Simulation summary

Crystal, Symmetry, System, Theory, Remark, Result, observed
anatase HfO2, I41/amd, "(100) surface, 8.0 Å film", PBEsol, -, electron affinity 2.53 eV, HfO2 (phase not stated): electron affinity = 2.7 eV
MgO6V2, C2/m, "neutral point defect Va_O (3-fold site), 27-atom cell", r2SCAN, -, net spin magnetic moment per cell 2 μB; largest atomic spin magnetic moment 1.410 μB, -
Al6CoNiRu4, Cmmm, "(010) face, 6.2 Å film", r2SCAN, doubtful: it includes the strain energy of another functional's geometry, surface energy per unit area 2.36 J m⁻², -
S2SnTa, P6_3/mmc, "neutral point defect C_i, 32-atom cell", PBE, -, density of states N(E) averaged over approximately E_F ± 0.4 eV 0.368 states/eV per atom, -